Simulation summary

compound & symmetry & functional & atomic volume [Å3/atom] \\
\hline
TaSi & P-6m2 & DFT (LDA) & 15.4 \\
ScPtPdZn & I-4m2 & DFT-PBEsol & 15.3 \\